Simulation summary

Ga4SbAs3 (space group P-43m) by GGA-PBEsol -> polycrystalline shear wave velocity 2.670 km/s, Debye temperature from elastic constants 305.5 K
trigonal Mg3Zn2CdS3Se3 (space group P31m) by SevenNet-l3i5+D3(BJ) (machine-learned potential) -> polycrystalline shear wave velocity 2.065 km/s, Debye temperature from elastic constants 242.0 K
triclinic ordered HfSi0.5Ge0.5O4 (space group P-1) by MACE-MPA-0+D3(BJ) (machine-learned potential) -> polycrystalline shear wave velocity 3.847 km/s, Debye temperature from elastic constants 584.0 K
monoclinic Ga2AlAs3 (space group Cc) by GFN1-xTB (tight binding) -> polycrystalline shear wave velocity 2.522 km/s, Debye temperature from elastic constants 293.5 K
TaNb3 (space group Fm-3m) by PET-OMAD-S (machine-learned potential) -> polycrystalline shear wave velocity 1.386 km/s, Debye temperature from elastic constants 180.4 K
Cs12O2Br5Cl3 (space group R32) by GGA-PBEsol -> polycrystalline shear wave velocity 1.281 km/s, Debye temperature from elastic constants 124.0 K
cubic ordered Cs0.5Rb0.5SbO3 (space group Fm-3m) by SevenNet-0 (machine-learned potential) -> polycrystalline shear wave velocity 3.650 km/s, Debye temperature from elastic constants 495.5 K
orthorhombic ordered Al0.75In0.25P0.25As0.75 (space group Pmm2) by GGA-PBE -> polycrystalline shear wave velocity 3.106 km/s, Debye temperature from elastic constants 355.5 K
tetragonal K2NaSbS4 (space group I-42m) by r²SCAN -> polycrystalline shear wave velocity 1.650 km/s, Debye temperature from elastic constants 184.1 K
monoclinic ordered InAl0.5Ga0.5O3 (space group Cm) by MACE-MPA-0 (machine-learned potential) -> polycrystalline shear wave velocity 3.243 km/s, Debye temperature from elastic constants 464.7 K
tetragonal Cs2SnBr5Cl (space group I4mm) by GGA-PBEsol -> polycrystalline shear wave velocity 1.189 km/s, Debye temperature from elastic constants 120.9 K
trigonal ordered AlP0.25As0.5Sb0.25 (space group P3m1) by GGA-PBE -> polycrystalline shear wave velocity 3.228 km/s, Debye temperature from elastic constants 368.5 K